RuCoCuAl (P4mm, No. 99) | MACE-MPA-0 (machine-learned potential) | lowest q = 0 optical phonon frequency ν_opt (minus sign if imaginary): 157.2 1/cm